K₄BeP₂ in R3̄m, rhombohedral / r2SCAN+rVV10 / vibrational free energy (50 K): 33 meV/atom / vibrational free energy (100 K): 28 meV/atom / vibrational free energy (200 K): 5 meV/atom / vibrational free energy (298 K): -28 meV/atom / vibrational free energy (600 K): -172 meV/atom / vibrational free energy (1000 K): -421 meV/atom
KSbS₂ in C2/c, monoclinic / r2SCAN+rVV10 / vibrational free energy (50 K): 29 meV/atom / vibrational free energy (100 K): 24 meV/atom / vibrational free energy (200 K): 1 meV/atom / vibrational free energy (298 K): -32 meV/atom / vibrational free energy (600 K): -176 meV/atom / vibrational free energy (1000 K): -427 meV/atom
L21 Ru₂MnGe / r2SCAN / vibrational free energy (50 K): 36 meV/atom / vibrational free energy (100 K): 34 meV/atom / vibrational free energy (200 K): 19 meV/atom / vibrational free energy (298 K): -6 meV/atom / vibrational free energy (600 K): -125 meV/atom / vibrational free energy (1000 K): -342 meV/atom
tavorite LiFe(PO₄)(OH) / r2SCAN+U / vibrational free energy (50 K): 112 meV/atom / vibrational free energy (100 K): 112 meV/atom / vibrational free energy (200 K): 106 meV/atom / vibrational free energy (298 K): 95 meV/atom / vibrational free energy (600 K): 30 meV/atom / vibrational free energy (1000 K): -106 meV/atom
MoO₃ in Pna2₁, orthorhombic / r2SCAN / vibrational free energy (50 K): 76 meV/atom / vibrational free energy (100 K): 74 meV/atom / vibrational free energy (200 K): 65 meV/atom / vibrational free energy (298 K): 50 meV/atom / vibrational free energy (600 K): -33 meV/atom / vibrational free energy (1000 K): -197 meV/atom
RhS₂O₆F₂ in P1̄, triclinic / r2SCAN+rVV10 / vibrational free energy (50 K): 91 meV/atom / vibrational free energy (100 K): 88 meV/atom / vibrational free energy (200 K): 77 meV/atom / vibrational free energy (298 K): 60 meV/atom / vibrational free energy (600 K): -24 meV/atom / vibrational free energy (1000 K): -186 meV/atom
MgZnTe₂ in Pna2₁, orthorhombic / r2SCAN+rVV10 / vibrational free energy (50 K): 25 meV/atom / vibrational free energy (100 K): 19 meV/atom / vibrational free energy (200 K): -5 meV/atom / vibrational free energy (298 K): -41 meV/atom / vibrational free energy (600 K): -194 meV/atom / vibrational free energy (1000 K): -457 meV/atom
beta-MoB in Cmcm / r2SCAN / vibrational free energy (50 K): 72 meV/atom / vibrational free energy (100 K): 72 meV/atom / vibrational free energy (200 K): 65 meV/atom / vibrational free energy (298 K): 51 meV/atom / vibrational free energy (600 K): -26 meV/atom / vibrational free energy (1000 K): -182 meV/atom